According to SevenNet-l3i5 (machine-learned potential), rhombohedral Ag1 Co1 Cu2 (R3m) has an elastic modulus C44 of 31.50 GPa, a ν (Hill average) of 0.362, a longitudinal sound speed in the polycrystalline material of 4.611 km s⁻¹, a transverse acoustic velocity v_T in polycrystalline form of 2.144 km s⁻¹ and a Debye temperature from elastic wave velocities of 302.9 K.